crystal  symmetry  functional  result
Mg2RuGe (magnesium ruthenium germanide)  F-43m  DFT (r2SCAN)  calculated density 5.96 g cm⁻³; decomposition energy ΔEd (compound minus competing phases) 292 meV per atom; atomization energy per atom 3.41 eV per atom; electronic DOS g(EF) 0.64 per eV per atom
Ca4NiO6 (calcium nickel oxide)  R-3c  DFT (r2SCAN)  mean atomic volume 12.0 Å³ per atom
Li3NiH3  P4/mmm  DFT (r2SCAN)  calculated bandgap energy 0.00 eV
CaZnNCl  Cmcm  DFT (r2SCAN)  total magnetic moment per atom 0.00 μ_B/atom